interstitial B atom just below the stepped (321) surface of molybdenum, B: 1.8 at./nm², strongest-binding site 2.15–4.3 Å deep by rev-vdW-DF2 (remark: this method missed its lab check on pure metals) → formation energy of absorbed B from gas-phase BH3 with 3/2 H2(g) as by-product (negative means exothermic) 0.40 eV, relative energy vs. surface B 1.68 eV
subsurface C_i in CuAl2(001) (θ phase, Al termination), 1.4 C atoms/nm², lowest-energy site within 2.15 Å below the surface by RPBE on rescaled rev-vdW-DF2 geometries (remark: the same calculation in rev-vdW-DF2 missed its lab check on pure metals) → ΔE_abs of C vs. gas-phase CH4 − 2 H2 (negative = exothermic) 3.01 eV, relative energy vs. surface C 0.61 eV